formula & case & method & remark & result \\
\hline
amorphous Al₂O₃ film surface with an areal OH density of 7.2/nm² & reaction O-H* + MoO2Cl2 → O-MoO2Cl* + HCl at a full inhibitor layer of butylamine (bound by BuNH2 + OH* → C4H10N* + H2O; 3.6 per nm²), less one molecule per cell,, 1.11 nm² cell & HSE06-D3(BJ)//r2SCAN+rVV10 & not checked against measurements; one patch of a glass that a learned potential made; the separated products may be too high; the slab has a lower form & reaction energy (from the separated reactants to the separated products) -0.63 eV \\
Si(110) covered with hydrogen except at the reacting site & band of the bend of SiH bonded to three Si (2 modes per cell) at the reacting site after the step Si2H6(g) → Si2H5* + H* (at two bonded surface atoms (bare Si and bare Si)), 1.3 nm² cell & rev-vdW-DF2 & not checked against measurements; the product may have lower forms & infrared intensity (per cell, field normal to the surface) 1.6 km/mol \\